{"formula": "BaCa₂OP₂Sr", "sg": "I4mm", "xc": "r²SCAN", "volume [A^3/atom]": 24.7}
{"formula": "AgMgSr₄", "sg": "P4/mmm", "case": "on the lattice of Ca4MgAg", "xc": "r²SCAN", "DOS within ~0.2 eV of E_F [states/eV per atom]": 0.882, "direction-averaged Drude plasma frequency [eV]": 3.684, "in-plane Drude plasma frequency [eV]": 3.721, "Drude ħω_p (c-axis component) [eV]": 3.608, "ρ × λ (directional average) [10⁻¹⁶ Ω m²]": 16.94, "in-plane ρλ product [10⁻¹⁶ Ω m²]": 16.01}
{"formula": "L12 AuNi₃", "xc": "HISS", "lowest zone-centre optic mode frequency (negative when imaginary) [1/cm]": 149.1}
{"formula": "Cu₂HfS₃", "sg": "C2/m", "xc": "GGA-PBEsol", "bulk modulus [GPa]": 62}
{"formula": "CdS₇Zn₆", "sg": "R3m", "case": "+3.6% shear strain between [11-20] and [0001]", "xc": "HSE06", "lowest zone-centre optic mode frequency (negative when imaginary) [1/cm]": 31.75}
{"formula": "AlBrH", "sg": "Immm", "xc": "r²SCAN", "remark": "doubtful: it relaxed to a cell whose proportions differ from the given one's by over 8%", "formation energy from the elements [eV per atom]": -0.13}
{"formula": "As₄PdSr₃", "sg": "Immm", "case": "+2.4% biaxial strain in the (001) plane", "xc": "GGA-PBEsol", "volume [A^3/atom]": 27.1}
{"formula": "Al₂ScTiZn₄", "sg": "P4/mmm", "xc": "r²SCAN+rVV10", "DOS within ~0.2 eV of E_F [states/eV per atom]": 0.424, "spin polarization P close to the Fermi level [%]": 27.63, "largest atomic spin magnetic moment [μ_B]": 0.899}
{"formula": "Cu₄HfPt", "sg": "F4̄3m", "xc": "LDA", "remark": "doubtful: it includes the strain energy of another functional's geometry", "formation energy from the elements [eV per atom]": -0.42}
{"formula": "ordered Cd₀.₅Zn₀.₅Al₂O₄", "sg": "F4̄3m", "xc": "rSCAN", "remark": "doubtful: it includes the strain energy of another functional's geometry", "formation energy from the elements [eV per atom]": -2.85}
{"formula": "CsH2As", "sg": "C2", "xc": "LDA", "computed E_g (direct) [eV]": 1.596}
{"formula": "AuO₂Sb", "sg": "P2₁/m", "xc": "r²SCAN", "speed of sound (shear waves, polycrystal) [km s⁻¹]": 1.282, "Debye temperature from elastic wave velocities [K]": 168.8}